1. Er3Si5 on a Si (001) substrate, with segregated Sn: r²SCAN with HSE06 band edges (remark: this method failed its lab check; 4f levels left out) φ_Bn 0.31 eV, φ_Bp 0.80 eV
2. ScPd on a Si (001) substrate: r²SCAN with HSE06 band edges (remark: this method failed its lab check) φ_Bn 0.19 eV, φ_Bp 0.93 eV
3. Al (110)/antimonene monolayer junction: r²SCAN+rVV10 with HSE06 band edges (remark: this method failed a lab check: a barrier's change between two contacts, against spectra) φ_Bn 0.724 eV, φ_Bp 0.745 eV
4. TiCo3 on 3C-SiC(001): r²SCAN with HSE06 band edges (remark: this method failed its lab check) φ_Bn 0.37 eV, φ_Bp 1.86 eV
5. Ir2Si on an AlN (0001) substrate: r²SCAN with HSE06 band edges (remark: this method failed its lab check) φ_Bn 3.36 eV, φ_Bp 2.25 eV
6. TaYO4 on Si: r²SCAN with hybrid band edges (remark: a learned potential made the glass; this method failed its lab check) conduction band offset E_c(TaYO4) − E_c(Si) 1.166 eV, valence band offset E_v(Si) − E_v(TaYO4) 3.645 eV
7. Rb2HgO2 (001) contacted by 1T'-MoTe2 (001): r²SCAN+rVV10 with HSE06 band edges (remark: this method failed a lab check: a barrier's change between two metals on one substrate) φ_Bn 2.65 eV, φ_Bp 0.75 eV
8. ZrB12 on an InAs (001) substrate: r²SCAN with HSE06 band edges (remark: this method failed its lab check) φ_Bn -0.46 eV, φ_Bp 0.71 eV
9. Mg2La on an InP (001) substrate: r²SCAN with HSE06 band edges (remark: this method failed its lab check) φ_Bn 0.05 eV, φ_Bp 1.29 eV
10. YIn on a Si (001) substrate: r²SCAN with HSE06 band edges (remark: this method failed its lab check) φ_Bn 0.05 eV, φ_Bp 1.07 eV
11. CoGa3 on a ZnO (0001) substrate: r²SCAN with HSE06 band edges (remark: this method failed its lab check) φ_Bn 0.14 eV, φ_Bp 2.36 eV
12. monoclinic Ga2O3 (100) contacted by ScSi (010): r²SCAN+rVV10 with HSE06 band edges (remark: this method failed a lab check: a barrier's change between two metals on one substrate) φ_Bn -0.09 eV, φ_Bp 4.26 eV
13. TiRu on a GaN (0001) substrate: r²SCAN with HSE06 band edges (remark: this method failed its lab check) φ_Bn 0.46 eV, φ_Bp 2.69 eV
14. WB2 on a Si (110) substrate: r²SCAN with HSE06 band edges (remark: this method failed its lab check) φ_Bn 0.46 eV, φ_Bp 0.66 eV
15. ScAlN2 (010) [wurtzite (10-10)] contacted by AuZn (100): r²SCAN+rVV10 with HSE06 band edges (remark: this method failed a lab check: a barrier's change between two metals on one substrate) φ_Bn 1.75 eV, φ_Bp 2.46 eV
16. Nb2Se on O-terminated diamond(111): r²SCAN with HSE06 band edges (remark: this method failed its lab check) φ_Bn 3.03 eV, φ_Bp 2.26 eV
17. Nb3Au2 on an AlGaN2 (10-10) substrate: r²SCAN with HSE06 band edges (remark: this method failed its lab check) φ_Bn 0.67 eV, φ_Bp 3.51 eV
18. B in place of Si at the interface of TiSi(101) on Si(001), 1.69×10¹⁴ per cm²: r²SCAN (remark: a lone dopant may differ; an idealized interface; this method failed its lab check) n-type SBH 0.47 eV, p-type SBH 0.31 eV
19. VS4 (010) contacted by CoSi2 (110): r²SCAN+rVV10 with HSE06 band edges (remark: this method failed a lab check: a barrier's change between two metals on one substrate) φ_Bn 1.10 eV, φ_Bp 0.46 eV
20. Hf5Si3 on a Si (110) substrate, with segregated Ir: r²SCAN with HSE06 band edges (remark: this method failed its lab check) φ_Bn 0.29 eV, φ_Bp 0.83 eV
21. 1T-TaS2/SnS monolayer junction: r²SCAN+rVV10 with HSE06 band edges (remark: this method failed a lab check: a barrier's change between two contacts, against spectra) φ_Bn 1.801 eV, φ_Bp 0.337 eV
22. NiSi2 on an AlGaN2 (0001) substrate: r²SCAN with HSE06 band edges (remark: this method failed its lab check) φ_Bn 2.10 eV, φ_Bp 2.08 eV
23. Cu2As on a Ge (001) substrate: r²SCAN with HSE06 band edges (remark: this method failed its lab check) φ_Bn 0.25 eV, φ_Bp 0.40 eV
24. V3Pt on a Ge (110) substrate: r²SCAN with HSE06 band edges (remark: this method failed its lab check) φ_Bn 0.51 eV, φ_Bp 0.14 eV